First-principles data

formula & space group & case & functional & remark & result \\
\hline
HfZr$_{2}$PtAu$_{2}$Al$_{3}$ & Amm2 & (001)-plane biaxial strain: -1.5% & GGA-PBEsol & - & reflectance (589 nm) 51.24 %; refractive index at 589 nm 3.352; extinction coefficient k at 589 nm 2.926; refractive index at 193 nm 1.763; extinction coefficient k at 193 nm 2.135 \\
cubic perovskite barium bismuthate & - & pressure: 2 GPa & r²SCAN & - & reflectance (589 nm) 0.943 %; refractive index at 589 nm 1.195; extinction coefficient k at 589 nm 0.087; refractive index at 193 nm 2.308; extinction coefficient k at 193 nm 0.861 \\
Cu$_{2}$HgSnS$_{2}$Se$_{2}$ & P1 & pressure: 4 GPa & optB86b-vdW+U & - & reflectance (589 nm) 30.26 %; refractive index at 589 nm 3.146; extinction coefficient k at 589 nm 0.925; refractive index at 193 nm 1.950; extinction coefficient k at 193 nm 1.809 \\
α-tungsten trioxide & P4/ncc & +0.75% axial strain in the [001] direction & HSE & doubtful & reflectance (589 nm) 20.84 %; extinction coefficient k at 589 nm 0.000 \\
AuAg2Te2 & C2/m & - & WC & - & reflectance (589 nm) 54.50 %; refractive index at 589 nm 2.650; extinction coefficient k at 589 nm 3.158; refractive index at 193 nm 1.166; extinction coefficient k at 193 nm 1.795 \\
SmIr$_{3}$B & Pm$\bar{3}$m & - & mBEEF & - & reflectance (589 nm) 48.67 %; refractive index at 589 nm 3.928; extinction coefficient k at 589 nm 2.515; refractive index at 193 nm 1.762; extinction coefficient k at 193 nm 2.434 \\
LaCuCoP2 & I-4m2 & - & mBEEF & doubtful: it relaxed to a cell whose proportions differ from the given one's by over 8% & reflectance (589 nm) 41.02 %; refractive index at 589 nm 2.591; extinction coefficient k at 589 nm 2.163; refractive index at 193 nm 1.828; extinction coefficient k at 193 nm 1.879 \\
Y2Pt3Pd3 & Pmmm & on the lattice of Sc2Pt3Pd3 & GGA-PBEsol & - & reflectance (589 nm) 45.41 %; refractive index at 589 nm 4.468; extinction coefficient k at 589 nm 1.685; refractive index at 193 nm 1.264; extinction coefficient k at 193 nm 2.251 \\
SnSi5C2 & Pmm2 & +1.8% shear strain between [010] and [100] & GGA-PBEsol & - & reflectance (589 nm) 65.12 %; refractive index at 589 nm 3.422; extinction coefficient k at 589 nm 4.437; refractive index at 193 nm 0.797; extinction coefficient k at 193 nm 2.622 \\
2H delafossite silver aluminate & - & (11$\bar{2}$0)-plane biaxial strain: +1.2% & HSE06+BSE & - & reflectance (589 nm) 17.87 %; refractive index at 589 nm 2.464 \\
RuRhCo & Pmm2 & - & GGA-PBEsol & - & reflectance (589 nm) 77.35 %; refractive index at 589 nm 2.967; extinction coefficient k at 589 nm 6.055; refractive index at 193 nm 0.863; extinction coefficient k at 193 nm 2.150 \\
alpha-TiPt & - & +4.5% strain along [010], no Poisson relaxation & SG4 & - & reflectance (589 nm) 49.34 %; refractive index at 589 nm 3.454; extinction coefficient k at 589 nm 2.727; refractive index at 193 nm 1.379; extinction coefficient k at 193 nm 2.427 \\
AuAgCo$_{6}$In$_{4}$ & P3m1 & - & GGA-PBEsol & - & reflectance (589 nm) 54.04 %; refractive index at 589 nm 2.364; extinction coefficient k at 589 nm 3.043; refractive index at 193 nm 1.333; extinction coefficient k at 193 nm 2.164 \\
MgHg$_{3}$S$_{2}$Se$_{2}$ & R3m & (0001)-plane biaxial strain: -1% & GGA-PBEsol & - & reflectance (589 nm) 27.74 %; refractive index at 589 nm 3.051; extinction coefficient k at 589 nm 0.691; refractive index at 193 nm 2.107; extinction coefficient k at 193 nm 1.671 \\
Ba3ZnO4 & Amm2 & - & mBJ & - & reflectance (589 nm) 8.143 %; refractive index at 589 nm 1.799; extinction coefficient k at 589 nm 0.000; refractive index at 193 nm 2.280; extinction coefficient k at 193 nm 0.606 \\
Pd5PbP & P4/mmm & - & DFT-LDA & - & reflectance (589 nm) 61.39 %; refractive index at 589 nm 3.140; extinction coefficient k at 589 nm 3.923; refractive index at 193 nm 1.629; extinction coefficient k at 193 nm 1.748 \\
tetragonal dimolybdenum nitride & - & +2.4% axial strain in the [110] direction & MS1 & - & reflectance (589 nm) 57.21 %; refractive index at 589 nm 4.347; extinction coefficient k at 589 nm 3.471; refractive index at 193 nm 1.590; extinction coefficient k at 193 nm 2.482 \\
MgCuSTe & P4/mmm & pressure: 1.5 GPa & r²SCAN & doubtful & reflectance (589 nm) 12.61 % \\
AlB$_{2}$Sb$_{3}$ & P6$_{3}$mc & - & MS-B86bl & - & reflectance (589 nm) 36.75 %; refractive index at 589 nm 4.052; extinction coefficient k at 589 nm 0.323; refractive index at 193 nm 1.170; extinction coefficient k at 193 nm 2.686 \\
CaNi2As2 & P4/nmm & - & r²SCAN & - & reflectance (589 nm) 49.74 %; refractive index at 589 nm 1.718; refractive index at 193 nm 2.064; extinction coefficient k at 193 nm 1.496 \\
MgO$_{10}$ & P4/mmm & - & r2SCAN-L & - & reflectance (589 nm) 94.66 %; refractive index at 589 nm 0.060; extinction coefficient k at 589 nm 1.846; refractive index at 193 nm 1.065; extinction coefficient k at 193 nm 0.560 \\
Cr3Ni & Pm-3n & +1% biaxial strain in the (001) plane & r²SCAN & - & reflectance (589 nm) 71.19 %; refractive index at 589 nm 3.407; extinction coefficient k at 589 nm 5.279; refractive index at 193 nm 0.853; extinction coefficient k at 193 nm 2.364 \\
Hf$_{3}$Ta$_{2}$WN$_{6}$ & P3m1 & -1.5% axial strain in the [11$\bar{2}$0] direction & r²SCAN & - & reflectance (589 nm) 38.03 %; refractive index at 589 nm 3.060; extinction coefficient k at 589 nm 1.808; refractive index at 193 nm 2.550; extinction coefficient k at 193 nm 1.551 \\
NiCo$_{2}$Ge$_{2}$ & Pmma & - & GGA-PBEsol & - & reflectance (589 nm) 49.10 %; refractive index at 589 nm 2.582; extinction coefficient k at 589 nm 2.732; refractive index at 193 nm 1.647; extinction coefficient k at 193 nm 2.538 \\
NbS2 & P-6m2 & - & rev-vdW-DF2 & - & reflectance (589 nm) 27.50 %; refractive index at 589 nm 3.184; extinction coefficient k at 589 nm 0.244; refractive index at 193 nm 1.747; extinction coefficient k at 193 nm 2.137 \\
Ba$_{2}$CdSeO$_{6}$ & Fm$\bar{3}$m & in the Ba$_{2}$MgSeO$_{6}$ lattice & r²SCAN & - & reflectance (589 nm) 14.37 %; refractive index at 589 nm 2.207; extinction coefficient k at 589 nm 0.159; refractive index at 193 nm 2.559; extinction coefficient k at 193 nm 0.393 \\
Nb$_{5}$MoSi$_{2}$ & P$\bar{4}$m2 & - & GGA-PBEsol & - & reflectance (589 nm) 56.17 %; refractive index at 589 nm 3.749; extinction coefficient k at 589 nm 3.415; refractive index at 193 nm 1.812; extinction coefficient k at 193 nm 2.455 \\
Mn$_{4}$CoAl$_{5}$ & P4/mmm & (001)-plane biaxial strain: +1% & SOGGA11 & - & reflectance (589 nm) 50.34 %; refractive index at 589 nm 2.465; extinction coefficient k at 589 nm 2.801; refractive index at 193 nm 1.901; extinction coefficient k at 193 nm 2.728 \\
Si$_{5}$C$_{3}$ & P$\bar{4}$m2 & in the Ge$_{5}$C$_{3}$ lattice & r²SCAN & - & reflectance (589 nm) 27.74 %; refractive index at 589 nm 3.070; extinction coefficient k at 589 nm 0.655; refractive index at 193 nm 1.478; extinction coefficient k at 193 nm 2.872 \\
B2 TiIr & - & pressure: 4 GPa & DFT-LDA & - & reflectance (589 nm) 46.54 %; refractive index at 589 nm 3.889; extinction coefficient k at 589 nm 2.280; refractive index at 193 nm 1.123; extinction coefficient k at 193 nm 2.544 \\
Re$_{3}$Fe$_{3}$Ga$_{2}$ & Pmmm & - & GGA-PBEsol & doubtful & reflectance (589 nm) 59.47 %; extinction coefficient k at 589 nm 3.797; extinction coefficient k at 193 nm 2.222 \\
KAgCl$_{3}$ & R$\bar{3}$c & initial space group R$\bar{3}$c & GGA-PBEsol & doubtful: two programs disagree under PBEsol & reflectance (589 nm) 20.75 % \\